Calculations on the reaction MoCp2H2 → MoH(C5H5)2* + H* (MoCp2H2 = bis(cyclopentadienyl)dihydridomolybdenum) at a full inhibitor layer of acetic acid (bound by AcOH → C2H3O* + O* + ½ H2; 3.9 per nm²) on bare Mo(110) (1.54 nm² cell) with r2SCAN+rVV10 (remark: a spectator ligand has slipped on or left its metal) yield a shorter reacting Mo-H distance at the transition state of 1.92 Å and a larger reactive Mo-H separation at the transition state of 2.17 Å.